DFT results

crystal & symmetry & case & lab value & functional & remark & result \\
\hline
SrAsH & R3m & - & - & PBEsol+D3(BJ) & - & formation energy -0.85 eV per atom \\
Ga2TeSe & - & sheet, two layers, parallel, Se over a hollow & - & rev-vdW-DF2 & doubtful & VBM depth below vacuum 4.99 eV \\
MnPtNi6 & P4/mmm & 1 + 1 superlattice & - & PBEsol+SOC & - & magnetization M 0.80 μ_B/atom \\
Ru-Pt-Cu-Al compound RuPtCuAl₃ & Cmmm & 1/1 superlattice & - & DFT (r2SCAN) & - & average volume per atom 13.5 A^3/atom \\
Nb3Si & Pmmn & - & Nb3Si (Ti3P type, P42/n): density = 7.53 g/cm³ & DFT (r2SCAN) & - & D$_{calc}$ 7.614 g/cm3; mean nearest-neighbour (NN) spacing 2.663 angstrom; lattice constant a 4.597 angstrom; length of lattice vector b 5.398 angstrom; cell length c 5.393 angstrom; average distance between Nb and its 12 nearest neighbours 2.897 angstrom \\
tetragonal BiHfSb & P4/nmm & 1 + 1 superlattice & - & vdW-DF-cx & doubtful: it includes the strain energy of another functional's geometry & formation energy -0.20 eV per atom \\
Ga2VPO8 & P-4 & 1 + 1 superlattice & - & LDA+U & doubtful & orientationally averaged effective hole mass (harmonic average) 6.795 m_e \\
tetragonal GaInZnCu$_{4}$Mn & P4/mmm & 1 + 1 superlattice & - & WC & - & DOS near E$_{F}$ (about ±0.4 eV) 0.370 states/eV per atom; degree of spin polarisation around E$_{F}$ -18.11 %; max. atomic spin moment m$_{s}$ 3.243 μB \\